Simulation summary

Crystal & Space group & System & Theory & Remark & Result \\
\hline
gaseous SnMe2Br2 & - & name: dibromodimethyltin & binary-encounter-Bethe (BEB) theory on Hartree-Fock orbitals with an ωB97M-V threshold & not checked against measurements & Maxwell-averaged electron ionisation rate coefficient ⟨σv⟩ at T_e = 2 eV 4.5e-16 m³/s; Maxwell-averaged electron ionisation rate coefficient ⟨σv⟩ at T_e = 3 eV 3.9e-15 m³/s; Maxwell-averaged electron ionisation rate coefficient ⟨σv⟩ at T_e = 5 eV 2.6e-14 m³/s; Maxwell-averaged electron ionisation rate coefficient ⟨σv⟩ at T_e = 10 eV 1.3e-13 m³/s \\
otherwise adsorbate-free GaN(10-10) surface & - & reaction Al(CH3)3(g) + NH2* → NH(Al(CH3)2)* + CH4(g) (exchange with a surface group; the two bonds swap partners) at a surface Ga atom, a neighbouring N bears H, 1.32 nm² cell & transition-state theory on r²SCAN+rVV10 & not checked against measurements & lg(r/s⁻¹) per free surface site, gas → TS, 1 Torr, 700 °C 2.7; lg(r/s⁻¹) per free surface site, gas → TS, 1 Torr, 900 °C 2.2; lg(r/s⁻¹) per free surface site, gas → TS, 1 Torr, 1100 °C 1.9; log10[k(700 °C)/s⁻¹], starting from the adsorbed state 5.6; log10[k(900 °C)/s⁻¹], starting from the adsorbed state 7.0; log10[k(1100 °C)/s⁻¹], starting from the adsorbed state 8.1 \\
nitrided SiO2 on the polar faces of 4H-SiC & - & C dangling bond (backed by three Si, a C adatom over a second-layer C) (charge +1; at the interface at the Si face (0001) of 4H-SiC; nearest its centre are C at 0.0 Å, C at 1.7 Å and Si at 1.9 Å) in a stack & PBEsol on HSE06 geometries & atoms' shifts narrowly missed their lab check; one small model of the interface & defect-induced initial-state C 1s core-level shift for one atom 0.0 Å from the defect center 1.71 eV; defect-induced initial-state C 1s core-level shift for one atom 1.7 Å from the defect center 2.31 eV; initial-state contribution to the defect-induced Si 2p binding-energy shift ΔE_B, averaged over 3 atoms at a distance of 1.9 Å from the defect center 0.95 eV; defect-induced initial-state O 1s core-level shift for one atom 3.2 Å from the defect center 0.45 eV; initial-state contribution to the defect-induced C 1s binding-energy shift ΔE_B, averaged over 5 atoms at a distance of 3.3 Å from the defect center 0.58 eV; defect-induced initial-state C 1s core-level shift for one atom 3.4 Å from the defect center 0.59 eV \\
gaseous CClBr & - & name: bromochloromethylene & ωB97X-D3(BJ) & - & harmonic frequency 1 of 3 (lowest to highest) 276 cm⁻¹; harmonic frequency 2 of 3 (lowest to highest) 658 cm⁻¹; harmonic frequency 3 of 3 (lowest to highest) 806 cm⁻¹ \\
gaseous RhH(CO)4 & - & 10 Pa in 100 Pa of N2 & unimolecular rate theory on ωB97M-V//PBE0-D3(BJ) & this method missed its lab check on main-group rates & log10 of the upper limit to the total single-step unimolecular decomposition rate in s⁻¹ at 100 °C 5.1; log10 of the upper limit to the total single-step unimolecular decomposition rate in s⁻¹ at 200 °C 6.0; log10 of the upper limit to the total single-step unimolecular decomposition rate in s⁻¹ at 300 °C 6.5; log10 of the upper limit to the total single-step unimolecular decomposition rate in s⁻¹ at 400 °C 6.6 \\
gaseous Ta(SH)⁻ & - & quartet, anion of: (sulfanyl)tantalum & B2GP-PLYP-D3(BJ)//ωB97X-D3(BJ) & the doublet is spin-contaminated, so the true gap may differ much & electronic energy of the doublet relative to the quartet 0.45 eV \\
hydrogen transfer to the surface (SiH2Cl2* → SiHCl2* + H*) on Si-terminated CoSi2(111) with an initial Si adatom density of 16.1 nm⁻² & - & 1.12 nm² cell & harmonic transition-state theory on RPBE//rev-vdW-DF2 & - & log10 of the backward rate constant in site⁻¹ s⁻¹ at 300 °C and unit coverages 1.3; log10 of the fraction of gas-phase collisions with the surface that lead to reaction at 300 °C -11.2 \\
boron-doped AlN, hexagonal BN-like polymorph with planarity enforced, 16.7% cation-site doping & - & clamped to the wurtzite phase's (0001) plane at +2% biaxial strain, one quasi-random Al40B8N48 cell & r²SCAN+rVV10 & not checked against measurements & unit-cell dimension a 3.079 Å; lattice constant c 4.618 Å \\
Ni31Si12 & P321 & - & RPBE//rev-vdW-DF2 & not checked against measurements & Gibbs energy of formation, harmonic approximation, 200 °C -0.473 eV per atom; Gibbs energy of formation, harmonic approximation, 300 °C -0.476 eV per atom; Gibbs energy of formation, harmonic approximation, 400 °C -0.478 eV per atom \\
Ga/Nb co-substituted Pca2₁ HfO2 (Ga on 12.5% of cation sites, Nb on 12.5% of cation sites) & - & stress-free, one quasi-random Hf24Ga4Nb4O64 cell & PBEsol & - & mean static relative permittivity at constant strain 26.2; static dielectric constant for E ∥ a (long axis), clamped cell 21.1; strain-clamped static dielectric constant ε_bb 29.5; static dielectric constant parallel to the polarization axis c at constant strain 28.1 \\
bare Ru(0001) & - & reaction C3H8ClSi* + H2 → SiMe3Cl + H* at a full inhibitor layer of chlorotrimethylsilane (bound by SiMe3Cl → SiC3H8Cl* + ½ H2; 1.9 per nm²), 1.57 nm² cell, gas at 10 Pa & transition-state theory on optB88-vdW//r²SCAN+rVV10 & r2SCAN+rVV10 missed its lab check on layers' densities and losses; a barrierless path may exist; a higher saddle may lie on the way; some of the layer's molecules broke further as it was packed; the reference surface relaxed to a lower form; the surface rearranged as it relaxed & log10 of the reactive sticking coefficient at 250 °C -5.4 \\
reaction AlH2(N(CH3)2)* → AlH2* + N(CH3)2* on Al-terminated θ-CuAl2(001) & - & - & optB88-vdW//rev-vdW-DF2 & this method puts whole depositions too far uphill & Δ_rE for separately adsorbed species 0.50 eV \\
cubic tungsten & Im-3m, no. 229 & substitutional palladium atom (Pd_W) & RPBE + defect scattering theory & - & dρ_0/dc (c → 0) 9.39 μΩ cm per at.% \\
wurtzite GaN alloyed with B at 4.17% of the cation sites & - & (0001) film at +2% biaxial strain, one quasi-random Ga46B2N48 cell & r²SCAN+rVV10 & not checked against measurements & c-axis longitudinal speed of sound under open-circuit conditions 8.04 km/s \\
gas-phase reaction [MoBr5]2 → 2 MoBr5 & - & - & ωB97M-V//PBE0-D3(BJ) & not checked against measurements; a ground state's spin is unsure & dissociation enthalpy ΔH at 298 K 38.0 kJ/mol; Gibbs free energy of reaction at 298 K and 1 bar -28 kJ/mol; Gibbs free energy of reaction at 500 K and 1 bar -76 kJ/mol; Gibbs free energy of reaction at 700 K and 1 bar -123 kJ/mol \\
SiOCH, modeled as methylated amorphous SiO2 with 2.8 Si-CH3 and 1.4 OH per nm² & - & reaction [C4H11O3Si]* + Ru(tmm)(CO)3 → [C4H11O3Si]Ru(tmm)(CO)2* + CO (Ru(tmm)(CO)3 = tricarbonyl(trimethylenemethane)ruthenium) at a full inhibitor layer of butyltrihydroxysilane (bound by Si(nBu)(OH)3 → SiC4H11O3* + H*; 2.8 per nm²), 1.45 nm² cell, gas at 10 Pa & transition-state theory on optB88-vdW//r²SCAN+rVV10 & not checked against measurements; an unconfirmed saddle; one patch of a glass that a learned potential made; the slab may have a lower form; with estimated vibrations & base-10 logarithm of the per-site net rate in s⁻¹ at 150 °C, assuming no competing reactions -13.4; base-10 logarithm of the per-site net rate in s⁻¹ at 250 °C, assuming no competing reactions -11.0; base-10 logarithm of the per-site net rate in s⁻¹ at 350 °C, assuming no competing reactions -9.3 \\